DD-RSH-CAM run on Ga3AlP4 [P-43m], Gd on Ga's site, an ordered alloy finished: only stable charge = 0.00 e
PBEsol on HSE06 geometries run on alpha-Al2O3 [R-3c], C on Al's site next to Mg on Al's site, charge +2, spin 1, about C1 symmetry, nucleus: O with 3 Al at 1.86 to 2.06 Å, 2.75 Å from the atom with the most spin finished: isotropic ¹⁷O hyperfine coupling a = -12.1 MHz, axial ¹⁷O hyperfine coupling b (A∥ = a + 2b) = -42.9 MHz, quadrupole coupling eQVzz/h of ¹⁷O = -7.87 MHz, net spin on the atom (in its Voronoi cell) = 0.559 electrons
rev-vdW-DF2 run on α-cristobalite SiO2(101) with 4.9 single silanols per nm², band of the antisymmetric N-C stretch of CH3 bonded to N (mixed with the rock of CH3 bonded to N; the lower in wavenumber of 2 such; one mode per cell) at the reacting site after the step O-H* + SiMe2(NMe2)2 → O-SiMe(NMe2)2* + CH4, 1.6 nm² cell (remark: not checked against measurements; the product may have lower forms) finished: infrared intensity (per cell, field normal to the surface) = 0.5 km/mol
RPBE ΔSCF on r2SCAN+rVV10 geometries run on clean Al(111), Mo atom (in F4Mo; bonded to 4 F, and to Al of the surface) of reacted MoF6 (split into F4Mo (on Al) and 2 × F (on Al)), coverage 0.91 × 10¹⁴ cm⁻² (remark: its lab check passed, but had no case like this; its calibration, in a metal, may not carry over; other products may be lower; less sure for a transition metal in a compound) finished: core-level Mo 3d5/2 binding energy (from the Fermi level, calibrated to one measured line) = 228.41 eV
r2SCAN meta-GGA run on c-indium sesquioxide, substitutional Se impurity at the O site, total magnetic moment 1 μB for q = +3 and 0 μB for q = +2, metastable configuration at q = +3 (remark: it has rearranged away from the named sites; one charge is never the lowest (negative U); one charge would lose its carrier to a band; from an extrapolated curve; such values missed their lab check) finished: relaxation energy (charge +3, from the geometry of charge +2) = 0.49 eV, Huang Rhys factor (charge +3, from the geometry of charge +2) = 18
ωB97M-V/SMD//B3LYP-D4 with no outer waters run on [Co(H2PO4)(H2O)5]²⁺ + H2PO4⁻ = [Co(H2PO4)2(H2O)4]⁺ + H2O (aqueous), ligand, in any protonation state: phosphate (remark: this method missed its lab check; the method's mean absolute error on like measurements is 9.3 log units) finished: log10 of the binding constant at 25 °C = 11.4, standard Gibbs energy of reaction at 25 °C = -65.2 kJ/mol
HISS run on silicon dangling bond bonded to three N with Sb substituted for the silicon atom, near the interface of Si3N4 on the polar faces of GaN, 5.1 Å inside the a-Si3N4 layer, measured from interface 2 with the N-face (000-1) of GaN (remark: one site in one model; the same calculation in HSE06 missed its lab check) finished: transition level above valence band of GaN (0/-1) = 3.12 eV, transition level above valence band of GaN (-1/-2) = 3.85 eV
r2SCAN+rVV10 run on initially bare rutile GeO2(110), after adsorbing 1.9 HBr per nm², 1.07 nm² cell (remark: sensitive to the slab's thickness) finished: number of broken back bonds in the cell = 0